Sn$_{3}$Si$_{3}$CGe$_{5}$ (space group Cm, No. 8), P$_\text{Ge}$ defect (site 1 of 5), 1 in every 15 substituted
functional: DFT-LDA
remark: doubtful: it includes the strain energy of another functional's geometry
substitution energy E$_{sub}$: 0.02 eV

Cu$_{3}$SbSe$_{4}$ (space group I$\bar{4}$2m, No. 121), Pd$_\text{Sb}$ defect, 1 in every 4 substituted
functional: PET-OMAD-S (machine-learned potential)
substitution energy E$_{sub}$: 0.57 eV

TaIr5Al4 (space group P4/mmm), Nb substituting for Ta, 1 in 4
functional: GGA-PBEsol
substitution energy E$_{sub}$: 0.05 eV

C54 TiSi$_{2}$ (space group Fddd, No. 70), Re$_\text{Si}$ defect, 1 in every 24 substituted
functional: r2SCAN-L
remark: doubtful: it includes the strain energy of another functional's geometry
substitution energy E$_{sub}$: 1.32 eV